Calculated properties

With harmonic transition-state theory on RPBE//rev-vdW-DF2, we obtain for the reaction Rh(C2H4)2(acac)* → Rh(C2H4)(acac)* + C2H4* on Rh(111) precovered with 11.4 Al per nm² (1.57 nm² cell, acac: acetylacetonate) (remark: the surface itself rearranges; it may split as it lands; the layer has a lower arrangement that the search missed; the barrier may be far too high, as the path may not begin at the reactant's lowest pose; the search may have missed a lower arrangement of the layer; may be too fast, as any rise to the separated fragments isn't counted) a log10 k_fwd (s⁻¹) at 200 °C of 3.4, a log10 k_fwd (s⁻¹) at 300 °C of 5.3 and a log10 k_fwd (s⁻¹) at 400 °C of 6.6.

With harmonic transition-state theory on optB88-vdW//rev-vdW-DF2, we obtain for the reaction Al(CH3CH(CH2)CH3)3Cl* → Al(CH3CH(CH2)CH3)3* + Cl* on Al/Cu-terminated θ-CuAl2(101) (remark: the same calculation in rev-vdW-DF2 missed its lab check on barriers) a log10 k_fwd (s⁻¹) at 200 °C of 6.8, a log10 k_fwd (s⁻¹) at 300 °C of 7.9, a log10 k_fwd (s⁻¹) at 400 °C of 8.6 and a lg(k_rev/s⁻¹) at 300 °C, site-normalised, unit coverages of 5.9.